1. Cu3 Ti5 (P4/mmm): MACE-MPA-0 (machine-learned potential) lowest optical phonon frequency at Γ (imaginary shown as negative) 78.07 cm⁻¹
2. C2 Mo3 Sn2 Ti1 (P3m1): PBEsol formation energy -0.3 eV per atom
3. CsRb2At3 (P-3m1), -0.5% biaxial strain in the (0001) plane: PBEsol strain energy E_s 0.091 meV per atom, average in-plane normal stress (+ tensile, − compressive) -0.050 GPa
4. F6 Hf1 Mg1 (R-3), in the MgTiF6 lattice: r2SCAN calculated energy band gap 8.7 eV
5. Ba2NbSnO6 (Fm-3m): PBEsol aggregate shear-wave velocity V_S 3.134 km/s, elastic-constant Debye temperature T_D 424.9 K
6. Al2 Ca2 Se5 (P-3m1): GW (G₀W₀@r²SCAN) calculated energy band gap 2.4 eV
7. As3 Mg2 P1 Pb1 Sn1 (P1): HSE06 calculated energy band gap 0.9 eV
8. Al4 Ga1 N2 P3 (I-4m2): PBE0 calculated E_g (direct) 1.259 eV